With PBE, we obtain for RhO2H [R3m, No. 160] (compare: structure) a bandgap (GGA-PBE) of 1.09 eV.